Computed values

Compound & System & Method & Remark & NQCC C_Q for ¹⁷O [MHz] & EFG asymmetry parameter η \\
\hline
amorphous InGaZnO4 (cooled at 270 K/ps) & O atom (bonded to 1 In and 3 Zn at 1.97 to 2.12 Å), defect-free, quenched sample 7 & r²SCAN & such values missed their lab check; a learned potential made the glass & 1.83 & 0.78 \\